Within r2SCAN, AlY₃ in P6₃/mmc, No. 194 is found to have a shear modulus of 29 GPa and an elastic modulus of 72 GPa.